{"formula": "tetragonal Ba2 O5 Pb1 Sr1", "sg": "P-42m", "xc": "rSCAN", "remark": "doubtful: it includes the strain energy of another functional's geometry", "mixing enthalpy with respect to P-43m Ba3PbO5 and P-43m Sr3PbO5 [meV per atom]": 1.739}